optPBE-vdW run on Zr4SiN5 (space group R-3m) finished: density of states N(E) averaged over approximately EF ± 0.2 eV = 0.370 states/eV per atom
SG4 run on monoclinic CuPtI6 (space group C2/m, #12) (remark: doubtful: the average over energy may be far from the value at the Fermi level itself, and can even change the other way) finished: density of states N(E) averaged over approximately EF ± 0.2 eV = 0.667 states/eV per atom